{"formula": "V_Ga near the Al2SiO5/(0001)-oriented GaN interface", "case": "depth 4.1 Å in GaN, interface 2 = N-polar (000-1) GaN meeting Al2SiO5, 4 N nearest neighbours", "xc": "r²SCAN", "remark": "one site in one model; the defect moves or rebonds away from this site; not converged with the cell's size; the same calculation in HSE06 missed its lab check", "transition level above valence band of GaN (+3/+2) [eV]": 0.43, "transition level above valence band of GaN (+2/0) [eV]": 0.35}
{"formula": "W", "sg": "Im-3m", "case": "unsupported (110) film with a thickness of 1.12 nm, made, 5 atomic layers thick, top surface covered by an ordered fluorine overlayer at 7 atoms nm⁻²", "xc": "PBEsol on rescaled r2SCAN geometries", "remark": "this method missed its lab check on elements' work functions", "work function (mean of the top and bottom faces) [eV]": 5.02}
{"formula": "Cu(hfac)(cod) adsorbed on Al-terminated θ-CuAl2(001) precovered with 3.8 CH3 per nm²", "case": "1.83 nm² cell, cod: 1,5-cyclooctadiene, hfac: hexafluoroacetylacetonate", "xc": "optB88-vdW//rev-vdW-DF2", "remark": "the same calculation in rev-vdW-DF2 missed its lab check on clean surfaces; the surface itself rearranges; a bond is so stretched that an adsorbate may be little more than its pieces; an adsorbed state may be short-lived; it may split as it lands; the search may have missed a lower arrangement of the layer", "adsorption energy (negative if bound) [eV]": -3.82}
{"formula": "non-crystalline In–Ga–Zn oxide with [In]:[Ga]:[Zn] = 1:4:1", "case": "Ga atom (with a share of the trapped electrons; neighbours O at 1.87, 1.89 and 1.90 Å; nearest metal Ga at 2.59 Å; 1.54 Å from the defect) at an O vacancy (charge 0; the missing O was bonded to 2 Ga and 1 Zn; nearest metals Ga at 1.5 Å, Ga at 1.6 Å, Zn at 2.2 Å, Zn at 3.6 Å and Zn at 3.6 Å)", "xc": "r²SCAN", "remark": "a learned potential made the glass", "gain of s electrons in the atom's sphere (relative to the same atom without the defect)": 0.07}
{"formula": "oxidation of the Si–Ge bond in SiH2(OH)-GeH3 (a cluster model of SiGe) by aqueous H2O2 in the presence of HCl", "case": "extra explicit H2O: 3, etchant: 1 M and preassociated, oxidation: multistep", "xc": "LC-ωPBE-D3(BJ)/SMD//B3LYP-D4", "remark": "this method missed its lab check; ωB97M-V's barriers for Ge and SiGe are far above those from measured etch rates", "Gibbs energy barrier at 25 °C (largest rise from the reactants or any minimum reached first) [kJ/mol]": 104.4, "log10 of the Eyring rate per bond in s⁻¹ (25 °C, 1 mol/L of preassociated etchant)": -5.5}
{"formula": "COOH adsorbed on the (10-15) face of ruthenium with an existing adlayer of 1.8 acac/nm²", "case": "1.69 nm² cell, acac: acetylacetonate", "xc": "rev-vdW-DF2", "remark": "this method missed its lab check on clean surfaces; the clean surface's cell may differ in width", "change in adsorption energy from the clean surface (positive if weaker) [eV]": -0.42}
{"formula": "initially bare MgO (100) (2.8 nm⁻² O → S)", "case": "1.41 nm² surface cell", "xc": "HSE06//r2SCAN+rVV10", "highest occupied level of the slab's upper half (relative to vacuum) [eV]": -6.97, "lowest unoccupied level of the slab's upper half (relative to vacuum) [eV]": -1.70}
{"formula": "an O vacancy near the interface of amorphous La2O3 on amorphous SiO2", "case": "5.9 Å into the amorphous SiO2 from interface 1, total charge 0, reaction: Si-Si + H2 → Si-H + H-Si", "xc": "r2SCAN + transition-state theory with a kT/h prefactor", "remark": "one path at one site in one model; not checked against measurements", "log10 of the zero-point-corrected forward rate per second (at 125 °C)": -12.6, "log10 of the zero-point-corrected forward rate per second (at 400 °C)": -1.9, "log10 of the zero-point-corrected reverse rate per second (at 125 °C)": -18.9, "log10 of the zero-point-corrected reverse rate per second (at 400 °C)": -5.7}
{"formula": "H-decorated S_Si near the interface of a HfO2/SiO2 stack on Si0.75Ge0.25(001) strained to the Si lattice", "case": "2.5 Å into the Si0.75Ge0.25 from interface 1, its upper (001) face against SiO2", "xc": "r²SCAN", "remark": "one site in one model; includes a wider rearrangement of the stack; not checked against measurements", "binding energy (positive if bound) relative to interstitial H 6.6 Å into the Si0.75Ge0.25 (Fermi level at the VBM of Si0.75Ge0.25) [eV]": 1.71, "binding energy (positive if bound) relative to interstitial H 6.6 Å into the Si0.75Ge0.25 (Fermi level at mid-gap of Si0.75Ge0.25) [eV]": 1.99}
{"formula": "non-crystalline In–Ga–Zn oxide with [In]:[Ga]:[Zn] = 1:2:1", "case": "O atom (bonded to 1 In, 1 Ga and 2 Zn; 3.25 Å from the defect) at interstitial H (charge -1; as H on metal; nearest metals Zn at 1.6 Å, Ga at 1.9 Å, Ga at 3.0 Å, Ga at 3.1 Å and Ga at 3.2 Å)", "xc": "LAK on r2SCAN geometries", "remark": "such values missed their lab check; a learned potential made the glass; usually not the lowest form at this charge", "quadrupole coupling C_Q of ¹⁷O [MHz]": -2.60}
{"formula": "Si2N2O film on the Si(001) substrate", "case": "N atom (bonded to 1 H at 1.02 Å and 2 Si at 1.75 Å; 4.6 Å from the defect's centre; 4.6 Å into the amorphous Si2N2O from the other interface) at an O vacancy (charge 0; 2.8 Å into the amorphous Si2N2O from the interface) in a stack", "xc": "HSE06 ΔSCF", "remark": "atoms' shifts narrowly missed their lab check; one small model of the interface", "core-level N 1s binding-energy shift (relative to the same atom without the defect) [eV]": -0.02}
{"formula": "chlorine-terminated Si0.5Ge0.5 (100) in the 2×1 reconstruction with singly capped dimer atoms", "case": "one impact of a neutral 15 eV Ar atom, normal incidence, aimed at a point 0.1 Å from the middle of the widest gap between the top atoms, trajectory passing 1.85 Å from a Ge atom 1.2 Å below the top and 0.23 Å from a Ge atom 2.5 Å below the top, slab at 0 K, depth measured down from the host's highest atom, negative above it", "xc": "r2SCAN molecular dynamics", "remark": "one trajectory, not a mean", "kinetic energy of the projectile (at 1.3 fs) [eV]": 15.03, "kinetic energy of the projectile (at 8.9 fs) [eV]": 15.00, "kinetic energy of the projectile (at 16.6 fs) [eV]": 14.75, "kinetic energy of the projectile (at 24.3 fs) [eV]": 14.21, "kinetic energy of the projectile (at 32.2 fs) [eV]": 13.88, "kinetic energy of the projectile (at 40.2 fs) [eV]": 14.04}